With vdW-DF, we obtain for Sc5Co2Ag in Fmmm a density of states within about 0.4 eV of the Fermi level of 1.048 states/eV per atom.
Calculations on CaCuZnAl in R3m with BLYP (remark: doubtful: it includes the strain energy of another functional's geometry) yield a formation energy of -0.34 eV per atom.
With optB88-vdW, we obtain for a (010)-oriented Ti2VSi2Ge surface in Cmmm (film 4.3 angstroms in thickness) a work function of 3.66 eV.
With rMS-RPBEl, we obtain for a neutral Bi vacancy (site 3 of 3) in Ge4Bi3InTe10 in Pm (36-atom cell) a density of states within about 0.4 eV of the Fermi level of 0.350 states/eV per atom.